- GaN, Mn-on-Ga substitution, charge -1, spin 5/2, about C3v symmetry, nucleus: Ga with 4 N at 1.91 to 1.96 Å, 3.18 Å from the atom with the most spin, mean of 3 alike: r2SCAN on HSE06 geometries (remark: the isotropic part lacks core polarization; in a test radical the isotropic part was over 25% off the all-electron value) ⁶⁹Ga isotropic hyperfine coupling 10.2 MHz, ⁶⁹Ga anisotropic hyperfine parameter b (A∥ = a + 2b) 0.59 MHz
- monoclinic Ga2O3, Ga vacancy, charge -2, spin 1/2, on the Ga site with 4 O at a mean 1.84 Å, about Cs symmetry, nucleus: Ga with 6 O at 1.87 to 2.21 Å, part of the defect, 6.55 Å from the atom with the most spin: PBEsol on HSE06 geometries (remark: the state is in doubt; the isotropic part lacks core polarization) ⁶⁹Ga isotropic hyperfine coupling -4.95 MHz, ⁶⁹Ga anisotropic hyperfine parameter b (A∥ = a + 2b) 0.13 MHz